compound  system  theory  remark  energy of the transition state relative to the neutral passivated site alone and NH3 in the gas [eV]
a Si dangling bond (backed by two C and one N) near the interface of nitrided SiO2 on 4H-SiC(11-20)  0.6 Å into the 4H-SiC from interface 1, total charge 0, reaction: Si-H + NH3 → Si-NH2 + H2  r2SCAN meta-GGA  one path at one site in one model; the bonds that change differ from those named; not checked against measurements  1.57